First-principles data

Neutral V_B in B3 Rh7 [P6_3mc] (boron-rich environment) was studied in DFT (r2SCAN), where its unrelaxed formation energy equals 1.71 eV and its change of net moment equals 0.0 μB.